1. AlN: AlN with 1 O and 2 Si added, and 2 Al removed, in charge state −2, structure 157a61: PBEsol energy referenced to the starting point -1.08 eV
2. HfO$_{2}$ structure no. 144295 (polar orthorhombic, atoms inserted: 1 La, 1 O and 1 Ta, atoms removed: 2 Hf, defect charge: −2): PBEsol energy referenced to the starting point -0.09 eV
3. Si: silicon with 1 B and 3 N added, and 3 Si removed, structure a7d4b9: PBEsol energy referenced to the starting point 1.15 eV
4. GaN: the GaN(10−10) surface with 2 O and 1 H added, and 1 N removed, structure faf0c5: PBEsol energy referenced to the starting point -0.46 eV